## Ru in #194, F-S pair, with F off-centre on a vacant Ru site and S on the Ru site,, 96-site supercell, 3.62 Å apart, on lattice sites 3.79 Å apart, sharing no host neighbours, F beside 3 Ru
r²SCAN results
change in the relaxation volume on pairing: 0.5 Å³
largest displacement of a host atom: 0.08 Å
Bader charge of F: -0.68 e
shortest F-Ru distance: 2.16 Å
displacement of F off the lattice site: 0.69 Å
Bader charge of S: -0.55 e